At the ωB97M-V//r2SCAN+rVV10 level, the reaction Al* + 3 F* + 2 N2H4(g) → AlF3(N2H4)2(g) at the added Al atom (originally bonded to 5 F) on α-AlF3 (01-12) surface with one additional AlF3 unit on it (1.92 nm^2 surface supercell) (remark: not checked against measurements) shows an overall reaction energy per atom removed of 0.47 eV.

At the ωB97M-V//r2SCAN+rVV10 level, the etch reaction SnF4(s) + 3 C2H6(g) → SnF(C2H5)3(g) + 3 HF(g) of bulk SnF4 [I4/mmm] (remark: only r2SCAN+rVV10 has a lab check's verdict) shows an overall reaction energy per atom removed of 3.92 eV.